| Crystal | Symmetry | Theory | Bulk modulus [GPa] |
|---|---|---|---|
| TiCrC2 | No. 194 | DFT (r2SCAN) | 258 |
| BeGeAs2 | No. 122 | r2SCAN+rVV10 | 79 |
| melilite-type Ba2ZnGe2O7 | - | DFT (r2SCAN) | 84 |
| Mo2CuAl5 | No. 123 | DFT (r2SCAN) | 158 |